Task: estimate the r²SCAN+U+rVV10 result for Cr₃Fe₂O₁₂ [R3̄, No. 148].
Answer: largest atomic moment 3.97 μB, magnetisation 0.00 T and lead of parallel spins over the best other order -10 meV per magnetic atom

Q: What does r2SCAN meta-GGA give for Sn₂Mn [I4/mcm, No. 140]?
A: The largest atomic moment is 3.58 μB, the magnetisation is 0.00 T, the size of the spin polarisation at Fermi level is 0.00 % and the lead of parallel spins over the best other order is -78 meV per magnetic atom.
In experiments on it, the ordered moment is 2.33 μB (for Mn).

Task: estimate the r²SCAN+U result for MoScO₃ [R3̄, No. 148].
Answer: largest atomic moment 1.73 μB, magnetisation 0.00 T and lead of parallel spins over the best other order -169 meV per magnetic atom

Q: What does r2SCAN meta-GGA give for EuF2 [Pnma] (remark: the magnetic order is undecided)?
A: The largest atomic moment is 6.74 μB, the magnetisation is 1.85 T and the lead of parallel spins over the best other order is 0.0 meV per magnetic atom.

Q: What does r2SCAN meta-GGA give for Co₃Zr₂ScSb₃ [Imm2, No. 44] (remark: the magnetic order is undecided)?
A: The largest atomic moment is 0.29 μB, the magnetisation is 0.05 T, the size of the spin polarisation at Fermi level is 56 % and the lead of parallel spins over the best other order is 1 meV per magnetic atom.

Task: estimate the r²SCAN+U result for CuAl2SiO6 [P1] (remark: the magnetic order is undecided).
Answer: largest atomic moment 0.73 μB, magnetisation 0.14 T and lead of parallel spins over the best other order 0.0 meV per magnetic atom

Q: What does r²SCANh give for Ag23CdTcSb7O32 [C2] (remark: the magnetic order is undecided)?
A: The largest atomic moment is 1.75 μB and the magnetisation is 0.04 T.

Task: estimate the r²SCAN+U result for Cr₇Mg₅O₁₆ [C222₁, No. 20] (remark: the magnetic order is undecided).
Answer: largest atomic moment 2.44 μB, magnetisation 0.32 T and lead of parallel spins over the best other order -9 meV per magnetic atom